First-principles data

r2SCANh predicts that α-bismuth oxide has a calculated VBM–CBM gap of 3.5 eV. As measured, it has a band gap of 2.8 eV (α, monoclinic).
SCAN gives Ru15 Sb16 Sr8 (P-4m2) a calculated VBM–CBM gap of 0.0 eV.
DFT-HSE06 gives As1 Ba4 La1 S4 (I4/m) a calculated VBM–CBM gap of 1.5 eV.
r2SCANh gives Ag3 Au1 In2 O24 S6 (C2/m) a calculated VBM–CBM gap of 1.7 eV.
DFT-HSE06 gives Ga2TaSbO8 (C2/c) a calculated VBM–CBM gap of 4.8 eV.
DFT-HSE06 gives 2H-LiNbS2 (P63/mmc) a calculated VBM–CBM gap of 1.1 eV.
DFT-PBEsol predicts that Ca8 Ga9 O42 Rb1 Si6 Ta2 W1 (C2) has a calculated VBM–CBM gap of 3.4 eV.
HSE06+D3 gives titanium dichloride (P63/mmc) a calculated VBM–CBM gap of 1.5 eV.
r2SCAN+rVV10 predicts that Al2 Cu1 F15 In2 (P-1) has a calculated VBM–CBM gap of 1.8 eV.
GW (G0W0 from r2SCAN) gives Ba1 Be1 O2 (Cmce) (start: r²SCAN) a calculated VBM–CBM gap of 6.4 eV.
DFT-HSE06 predicts that zinc tin phosphide (P31m) has a calculated VBM–CBM gap of 1.3 eV. Experiment gives ZnSnP2 (I-42d) a band gap of 1.66 eV (298 K, direct).
DFT-HSE06 gives zirconium tetrachloride (P21/c) a calculated VBM–CBM gap of 4.5 eV.
r2SCANh gives O24 Pt1 Sn8 Sr7 (P1) a calculated VBM–CBM gap of 2.5 eV.
DFT-HSE06 predicts that PbAl2O4 (Pna21) has a calculated VBM–CBM gap of 4.7 eV.
DFT-HSE06 predicts that Nb1 O11 Ti3 V1 (P21/m) has a calculated VBM–CBM gap of 2.3 eV.
DFT-HSE06 predicts that CdSO4 (Cmcm) has a calculated VBM–CBM gap of 5.0 eV.